Computed values

[PBEsol+DMFT] tetragonal Hf2ZrCo3 (space group P4/mmm): long-time d-shell moment in the paramagnet (maximum over sites) = 0.484 Bohr magnetons, largest instantaneous d-shell moment m_inst = 1.488 Bohr magnetons, mass enhancement m*/m = 1.627
[LDA] cubic Nb3Ag (space group Pm-3n): mean atomic volume = 17.0 Å3/atom